Simulation summary

1. Ni2Pt4Co3, (100) surface slab, around 8 Å in thickness, indices relative to the ordered structure's axes, outermost Pt exchanged for Cu: DFT-HSE06 calculated band-gap energy 0.00 eV
2. (11-20)-oriented CoAuIn2Sb2 surface in R-3m, 8.9 Å thick film: TM vacuum work function 4.46 eV
3. Al3Pd4La2Si in P-4m2: GAM mean density of states in a window of roughly ±0.4 eV centred on EF 0.682 states/eV per atom
4. NbMo4 in I4/m, Zr substituting for Nb, 1 in 5: PET-OMAD-S (machine-learned potential) substitutional energy 0.23 eV
5. MgCa2BaSe4 in Cmcm: DFT-PBEsol shear modulus (VRH average) 18.41 GPa, Hill-averaged Young's modulus 48.54 GPa, Poisson's ratio νH in the Hill approximation 0.318
6. Hf3Si2 in P4/mbm, Y substituting for Hf (6-fold site), 1 in 18: vdW-DF-cx mean density of states in a window of roughly ±0.4 eV centred on EF 0.686 states/eV per atom
7. BiSb5Se3Te6 in P3m1, neutral Se self-interstitial, 45-atom host supercell, chemical potentials taken from the elemental phases: optB88-vdW (remark: doubtful: it includes the strain energy of another functional's geometry) energy of formation 1.63 eV
8. TaRuCo2 in I4/mmm, (100) surface, 7.4 Å film: DFT-PBEsol vacuum work function 4.56 eV
9. Al2Ga3In3As8 in R3m, neutral As vacancy defect (site 4 of 8), 64-atom supercell: DFT-PBEsol (remark: doubtful) net spin magnetization integrated over the cell 0.332 μ_B, largest atomic spin magnetic moment 0.042 μ_B
10. MgGaAlSe2STe in P1: SCAN+rVV10 (remark: doubtful) hole effective mass (harmonic mean over directions) 1.035 m_0
11. MgYAuCu in F-43m, (110) surface, 4.7 Å film: DFT-PBEsol surface energy γ 1.12 J/m2
12. Pb6Se2SBr6 in C2/m: rev-vdW-DF2 (remark: doubtful: it relaxed to a cell whose proportions differ from the given one's by over 8%) mean atomic volume 32.5 Å³ per atom
13. (100)-oriented Zn2SrGeSi surface in I4mm, 4.3 Å thick film: r²SCAN+SOC vacuum work function 3.36 eV
14. Al4CoRh2Pt in C2/m: SG4 (remark: doubtful: the cells may differ in a second way, such as a distortion that only some of them made, so their differences needn't come from the stated change) mean density of states in a window of roughly ±0.4 eV centred on EF 0.347 states/eV per atom
15. ordered Ga0.375Al0.625As in Cm, neutral As vacancy defect (site 6 of 6), 32-atom host supercell, chemical potentials taken from the elemental phases: DFT (LDA) (remark: doubtful: it includes the strain energy of another functional's geometry) energy of formation 3.90 eV
16. CuCdAlTe3 in Cm: GAM calculated largest gap near EF 0.657 eV, calculated energy of the lowest unoccupied state relative to the highest occupied state 0.657 eV